Simulation summary

| compound | case | theory | remark | result |
|---|---|---|---|---|
| reaction MoH2Cp2* → MoH2(Cp)* + (Cp)* on Mo(111) | - | harmonic transition-state theory on RPBE//rev-vdW-DF2 | the barrier may be far too high, as the path may not begin at the reactant's lowest pose; it probably has a faster way to split; no saddle, as the path falls straight to the products | log10 of the site-normalized backward rate constant in s⁻¹ at unit coverages, 300 °C -6.3; log10 of the reaction probability per gas-surface collision at 300 °C 0.0 |
| reaction Rh(EtCp)(cod)* → Rh(cyclo[C(CHCH3)CHCHCHCH])(cod)* + H* on Rh(100) | cod: 1,5-cyclooctadiene | harmonic transition-state theory on r²SCAN+rVV10//rev-vdW-DF2 | the same calculation in rev-vdW-DF2 missed its lab check on barriers; an adsorbate's ring lies on the surface, and has nearly left its metal | log10 of the site-normalized backward rate constant in s⁻¹ at unit coverages, 300 °C -9.4 |
| the reaction SiH3CH3* → CH3* + SiH3* on Si-terminated tetragonal MoSi2(112) precovered with 19.4 Mo per nm² | 1.24 nm² cell | harmonic transition-state theory on RPBE//rev-vdW-DF2 | the surface itself rearranges; the layer rearranges into a lower form than its reference; an adsorbed state may be short-lived | log10 of the site-normalized backward rate constant in s⁻¹ at unit coverages, 300 °C -2.1 |
| dissociation of adsorbed Al(N(CH₃)₂)2(Cp) into Al(N(CH₃)₂)2 and Cp, both adsorbed, on Al-terminated NiAl(100) | - | harmonic transition-state theory on rev-vdW-DF2 | this method missed its lab check on barriers | log10 of the site-normalized backward rate constant in s⁻¹ at unit coverages, 300 °C 1.7; log10 of the reaction probability per gas-surface collision at 300 °C 0.0 |
| reaction Ru(PhEt)(chd)* + O* → Ru(chd)* + cyclo[C(CH2CH3)CH(O)CHCHCHCH]* on Ru(10-11) | PhEt: ethylbenzene, chd: 1,3-cyclohexadiene | harmonic transition-state theory on optB88-vdW//rev-vdW-DF2 | the same calculation in rev-vdW-DF2 missed its lab check on barriers; an adsorbate's ring lies on the surface, and has nearly left its metal; a lower path, on which other bonds change too, may exist; only an estimate, as no saddle converged | log10 of the site-normalized backward rate constant in s⁻¹ at unit coverages, 300 °C -14.6 |
| the reaction SiH4* → SiH3* + H* on Si-terminated Mo3Si(110) precovered with 17.7 Si per nm² | 1.35 nm² cell | harmonic transition-state theory on r²SCAN+rVV10//rev-vdW-DF2 | the same calculation in rev-vdW-DF2 missed its lab check on clean surfaces' barriers; the surface itself rearranges; the layer rearranges into a lower form than its reference; the saddle has no imaginary mode on a rigid slab; the search may have missed a lower arrangement of the layer | log10 of the site-normalized backward rate constant in s⁻¹ at unit coverages, 300 °C -1.6 |
| reaction acac* → CH3CCHC(CH3)O* + O* on Al/Cu-terminated θ-CuAl2(101) | acac: acetylacetonate | harmonic transition-state theory on optB88-vdW//rev-vdW-DF2 | the same calculation in rev-vdW-DF2 missed its lab check on barriers; the surface itself rearranges | log10 of the site-normalized backward rate constant in s⁻¹ at unit coverages, 300 °C 1.7 |
| the reaction CO* → C* + O* on Ni/Si-terminated NiSi(111) precovered with 8.6 CO per nm² | 1.16 nm² cell | harmonic transition-state theory on RPBE//rev-vdW-DF2 | the surface itself rearranges; the layer rearranges into a higher form than its reference, and a lower one may exist; the barrier may be far too high, as the path may not begin at the reactant's lowest pose | log10 of the site-normalized backward rate constant in s⁻¹ at unit coverages, 300 °C -8.2 |
| NH₃* dissociation into NH₂* + H* on the Ir(211) surface at an acac coverage of 1.6 nm⁻² | 1.82 nm² cell, acac: acetylacetonate | harmonic transition-state theory on RPBE//rev-vdW-DF2 | the layer has a lower arrangement that the search missed; counts from the reactant's rearranged layer; the search may have missed a lower arrangement of the layer | log10 of the site-normalized backward rate constant in s⁻¹ at unit coverages, 300 °C -0.2 |